Simulation summary

[r²SCAN + T-matrix and Boltzmann transport] gallium mononitride, substitutional Ta impurity at the Ga site, charge +2, defect conc. 1E20 cm-3, w/o free-carrier scattering (remark: this method missed its lab check on dopants that give free carriers; the defect's scattering is probably a little low): lattice thermal conductivity at 300 K (perpendicular to c) = 103 W/(m K), lattice thermal conductivity at 300 K (along c) = 97.8 W/(m K)
[PBEsol (partly with r²SCAN force constants) + Boltzmann transport (3- and 4-phonon and isotope scattering)] cubic BAs [F-43m] (remark: only informally compared with measurements): lattice thermal conductivity at 300 K (free paths limited by boundaries to 20 nm) = 24.2 W/(m K), lattice thermal conductivity at 300 K (free paths limited by boundaries to 100 nm) = 108 W/(m K), lattice thermal conductivity at 300 K (free paths limited by boundaries to 1000 nm) = 568 W/(m K)
[r²SCAN + T-matrix and Boltzmann transport] α-beryllium monoxide, substitutional S impurity at the O site, direction-averaged, at a neutral defect density of 1e20 cm^-3 (remark: this method missed its lab check): lattice thermal conductivity at 300 K (free paths limited by boundaries to 20 nm) = 45.5 W/(m K), lattice thermal conductivity at 300 K (free paths limited by boundaries to 100 nm) = 103 W/(m K), lattice thermal conductivity at 300 K (free paths limited by boundaries to 1000 nm) = 170 W/(m K)
[PBEsol (partly with r²SCAN force constants) + T-matrix and Boltzmann transport] zinc-blende aluminum monophosphide [F4̄3m], substitutional Zr impurity at the Al site, charge +1, defect conc. 1E20 cm-3, w/o free-carrier scattering (remark: the same calculation in r2SCAN missed its lab check on dopants that give free carriers; from a small supercell, whose images affect the defect strongly): lattice thermal conductivity at 300 K (with only the defect's mass change) = 45.2 W/(m K)
[PBEsol (partly with r²SCAN force constants) + T-matrix and Boltzmann transport] zinc-blende Ge₀.₅Si₀.₅ [F4̄3m], substitutional Ni impurity at the Ge site, ordered model, charge q = 0 (remark: the same calculation in r2SCAN missed its lab check; rough, as it's largely extrapolated to long waves; rough, as its electronic state depends on the k-points; the real, disordered material conducts heat much less well; the force constants are rough): lattice thermal conductivity at 300 K (1e21 defects/cm³) = 7.31 W/(m K)
[r²SCAN + T-matrix and Boltzmann transport] germanium, Rh at a substitutional site, charge -1, defect conc. 1E20 cm-3, w/o free-carrier scattering (remark: this method missed its lab check on dopants that give free carriers; rough, as its electronic state depends on the k-points): lattice thermal conductivity at 300 K (free paths limited by boundaries to 20 nm) = 6.41 W/(m K), lattice thermal conductivity at 300 K (free paths limited by boundaries to 100 nm) = 11.5 W/(m K), lattice thermal conductivity at 300 K (free paths limited by boundaries to 1000 nm) = 15.9 W/(m K)
[HSE06 (partly with r²SCAN force constants) + T-matrix and Boltzmann transport] gallium monophosphide, F in an interstitial position, charge -1, defect conc. 1E20 cm-3, w/o free-carrier scattering (remark: the same calculation in r2SCAN missed its lab check on dopants that give free carriers; the defect's scattering is probably a little low): lattice thermal conductivity at 300 K (free paths limited by boundaries to 20 nm) = 6.50 W/(m K), lattice thermal conductivity at 300 K (free paths limited by boundaries to 100 nm) = 14.1 W/(m K), lattice thermal conductivity at 300 K (free paths limited by boundaries to 1000 nm) = 28.4 W/(m K)
[PBEsol (partly with r²SCAN force constants) + T-matrix and Boltzmann transport] alpha-gallium sesquioxide, substitutional F impurity at the O site, charge +1, defect conc. 1E20 cm-3, w/o free-carrier scattering (remark: the same calculation in r2SCAN missed its lab check on dopants that give free carriers; the defect's scattering is probably a little low): lattice thermal conductivity at 300 K (perpendicular to c) = 14.6 W/(m K), lattice thermal conductivity at 300 K (along c) = 15.2 W/(m K)
[HSE06 (partly with r²SCAN force constants) + T-matrix and Boltzmann transport] indium monophosphide, substitutional Sn impurity at the In site, charge state +1, free-carrier scattering neglected (remark: the same calculation in r2SCAN missed its lab check on dopants that give free carriers; the defect's scattering is probably a little low): lattice thermal conductivity at 300 K (1e17 defects/cm³) = 71.7 W/(m K), lattice thermal conductivity at 300 K (1e18 defects/cm³) = 71.6 W/(m K), lattice thermal conductivity at 300 K (1e19 defects/cm³) = 70.1 W/(m K), lattice thermal conductivity at 300 K (1e20 defects/cm³) = 60.0 W/(m K), lattice thermal conductivity at 300 K (1e21 defects/cm³) = 33.8 W/(m K)
[PBEsol (partly with r²SCAN force constants) + T-matrix and Boltzmann transport] beta-trisilicon tetranitride [P6₃/m], substitutional Be impurity at the Si site, direction-averaged, q = -2, n_def = 1e20 cm⁻³, carrier-phonon scattering not included (remark: the same calculation in r2SCAN missed its lab check on dopants that give free carriers; the defect's scattering is probably a little low; the change in the bonds probably reaches beyond the atoms calculated; this method makes the pure crystal's conductivity far too high): lattice thermal conductivity at 300 K (with only the defect's force-constant change) = 120 W/(m K)
[HSE06 (partly with r²SCAN force constants) + T-matrix and Boltzmann transport] aluminium nitride, substitutional Cd impurity at the Al site, charge -1, defect conc. 1E20 cm-3, w/o free-carrier scattering (remark: the same calculation in r2SCAN missed its lab check on dopants that give free carriers; the defect's scattering is probably a little low; from a small supercell, whose images affect the defect strongly): lattice thermal conductivity at 300 K (perpendicular to c) = 131 W/(m K), lattice thermal conductivity at 300 K (along c) = 132 W/(m K)
[PBEsol (partly with r²SCAN force constants) + T-matrix and Boltzmann transport] zinc-blende boron nitride, O in an interstitial position, net charge +1, 1 unpaired e⁻, 1E20 defects/cc, free-carrier scattering omitted (remark: the same calculation in r2SCAN missed its lab check on dopants that give free carriers; the defect's scattering is probably a little low; leaves out scattering by the defect's spin or reorientation; from a small supercell, whose images affect the defect strongly): lattice thermal conductivity at 300 K (with only the defect's force-constant change, as if it had no mass) = 512 W/(m K)